{"formula": "low-density a-InGaZnO₄ model with ρ = 5.24 g·cm⁻³", "case": "O atom (bonded to 1 In and 3 Zn; 3.35 Å from the defect) at interstitial H (charge +1; as a hydroxyl; nearest metals Ga at 2.3 Å, Zn at 2.5 Å, In at 2.6 Å, Ga at 2.8 Å and Zn at 3.4 Å)", "xc": "HSE06 on r2SCAN geometries", "remark": "such values missed their lab check; a learned potential made the glass; includes a lasting rearrangement of the glass", "¹⁷O QCC (C_Q) [MHz]": -3.80}
{"formula": "In-Ga-Zn oxide (amorphous, 4:2:3 metal atomic ratio)", "case": "O atom (bonded to 2 In, 1 Ga and 1 Zn; 3.70 Å from the defect) at an O vacancy (charge +2; the missing O was bonded to 2 In and 2 Ga; nearest metals Ga at 2.3 Å, In at 2.3 Å, Ga at 2.6 Å, In at 2.6 Å and In at 3.4 Å)", "xc": "r²SCAN", "remark": "such values missed their lab check; a learned potential made the glass; the sign means little, as η is near 1", "¹⁷O QCC (C_Q) [MHz]": 2.45, "quadrupolar asymmetry parameter η_Q": 0.93}
{"formula": "In-Ga-Zn oxide (amorphous, 1:1:2 metal atomic ratio)", "case": "O atom (bonded to 2 In and 2 Zn at 1.99 to 2.09 Å), defect-free, quenched sample 2", "xc": "r²SCAN", "remark": "such values missed their lab check; a learned potential made the glass; the sign means little, as η is near 1", "¹⁷O QCC (C_Q) [MHz]": -2.08, "quadrupolar asymmetry parameter η_Q": 0.98}